HSE06-D3(BJ)//r2SCAN+rVV10 predicts that the etch step (*Ge)2SiCl2 + HCl(g) → (*Ge)SiCl3 + *GeH (HCl breaking the Si-Ge back bond; once the site has reacted with 1 Cl2) on Si0.5Ge0.5(100)-(2×1), with one Cl on each dimer atom (at the Si that starts bonded to Cl at 2.03, Cl at 2.09, Ge at 2.37 and Ge at 2.43 Å, whose 2.37 Å bond breaks, 1.22 nm² cell) (remark: not checked against measurements; includes the strain of a crowded layer; one random arrangement of the alloy) has an energy of adsorption before reaction (negative = favourable) of -0.20 eV and a reaction energy from separated reactants to product at the most favorable site found of -0.97 eV.